Simulation summary

We ran TASK on a near-interface oxygen vacancy in the a-HfO2/a-SiO2 stack with 2 Al substituted for 2 Hf next to the vacancy (1.2 Å into the amorphous HfO2 from interface 1) (remark: one site in one model; one charge is only metastable; the glass itself may hold the carrier; a nearby site is lower; a lower state of another sort isn't counted; includes a wider rearrangement of the stack; involves a charge at which the stack's own anions bond to each other; the same calculation in HSE06 missed its lab check) and found that its thermodynamic charge-state transition energy (+2/0) measured from the valence band top of amorphous HfO2 is -0.52 eV.